Computed values

According to r2SCAN+U, In₂CuO₄ in Imma, #74 has a mass density of 6.68 g/cc and an energy relative to competing phases of 93 meV per atom.
At the PBEsol level, In₂Ge in P3̄m1, #164 shows a mass density of 6.50 g/cc and a density of states at the Fermi level of 0.30 per eV per atom.
At the r2SCAN level, Zr₃SrCS₅ in P2/m, #10 shows a mass density of 4.26 g/cc, an energy relative to competing phases of 139 meV per atom, a cohesive energy per atom of 5.81 eV/atom and a density of states at the Fermi level of 0.35 per eV per atom.
According to r2SCAN+rVV10, SrMo6Se6 in P-3 has a mass density of 6.44 g/cc, an energy relative to competing phases of -1 meV per atom and a cohesive energy per atom of 4.97 eV/atom.